DFT results

At the r²SCAN level, silicon on the arsenic site at the undissociated screw dislocation in gallium arsenide [No. 216] (Burgers vector 1/2⟨110⟩, line along ⟨110⟩, core structure: glide set, reconstructed with a double period, one defect per 16.0 Å of line) shows a shortest interatomic distance from Si in the bulk crystal (charge state -1) of 2.37 Å and a Lowdin charge of Si, bulk defect in charge state -1 of -0.07 e. According to r²SCAN, Si_C at the Si core of the basal 90° Shockley partial in silicon carbide [No. 186] (4H polytype, Burgers vector 1/3⟨1-100⟩, line along ⟨11-20⟩, glide plane (0001), core structure: glide set, with the single-period reconstruction, one defect per 12.3 Å of line) has a dNN(Si) at the dislocation core, q = 0 of 2.18 Å, a Löwdin Q(Si), core site, charge state 0 of -0.24 e, a separation between the most favourable binding site and the centre of the dislocation core in charge state 0 of 2.3 Å and an excess Voronoi volume of its most stable site in the clean dislocation core, for charge state 0 of 12.9 %. According to r²SCAN, Si substituting for P at the P-core 60° perfect dislocation in gallium phosphide [No. 216] (Burgers vector 1/2⟨110⟩, line along ⟨110⟩, glide plane (111), core structure: glide set, with a 5/7 ring and a single period, one defect per 15.4 Å of line) has a shortest interatomic distance from Si in the bulk crystal (charge state -1) of 2.35 Å and a Lowdin charge of Si, bulk defect in charge state -1 of -0.08 e.